orthorhombic strontium manganese chromium oxide SrMn4CrO7 [Cmc21] | DFT (r2SCAN) | theoretical E_CBM − E_VBM over the mesh k-points only (may exceed the true E_g, taken as 0 if below 0.1 eV) 0.00 eV
Na2SrV4 [Ima2] | DFT (PBE) | theoretical E_CBM − E_VBM over the mesh k-points only (may exceed the true E_g, taken as 0 if below 0.1 eV) 0.00 eV